DFT results

An O atom (neighbours Ga at 1.84 Å (which has 4 O), Ga at 1.93 Å (5 O), In at 2.11 Å (5 O); 2.54 Å from the defect) at an O vacancy holding one H (charge +1; as H on metal; the missing O was bonded to 1 In, 1 Ga and 1 Zn; nearest metals Zn at 1.9 Å, In at 2.2 Å, Zn at 2.7 Å, Ga at 2.9 Å and In at 3.2 Å) in amorphous InGaZnO4 of low density (5.24 g/cm³) was studied in LAK on r2SCAN geometries (remark: such values missed their lab check; a learned potential made the glass), where its ¹⁷O quadrupole coupling C_Q (eQV_zz/h) equals 3.25 MHz and its ηQ equals 0.18.